Formula, System, Theory, Remark, Result
oxygen vacancy (V_O) in the vicinity of the Al₂O₃/GaN(0001) interface, "GaN(0001)/a-Al₂O₃, Ga face, interface 1, 3.6 Å into a-Al₂O₃, site coordinated by 3 Al", DFT (r2SCAN), one site in one model; a metastable level in HSE06; the same calculation in HSE06 missed its lab check, +1/0 CTL relative to the GaN VBM 2.12 eV
Ga dangling bond (backed by three N) with added H near the interface of SiO2 on the polar faces of GaN, "0.7 Å inside GaN from interface 1, SiO₂/GaN on the (0001) Ga face", TASK, one site in one model; a lower structure may be missing; the passivant doesn't stay bonded at the defect; the defect moves or rebonds away from this site; its depth differs with its charge; the same calculation in HSE06 missed its lab check, +2/0 CTL relative to the GaN VBM 1.00 eV
Ga dangling bond (backed by three N) with Si in place of the Ga near the interface of Si3N4 on the polar faces of GaN, "0.6 Å inside GaN from interface 1, Si₃N₄/GaN on the (0001) Ga face", hybrid DFT (HSE06), one site in one model; this method missed its lab check, +1/0 CTL relative to the GaN VBM 2.31 eV